DFT results

r²SCAN gives the Ag$_{\mathrm{i}}$ defect in cubic GaAs (ground-state configuration along the migration path) (remark: a rival form or path lies close; this method missed its lab check) an isotropic elastic dipole in charge state +1 with the Fermi level at the VBM (positive for lattice expansion) of 8.3 eV.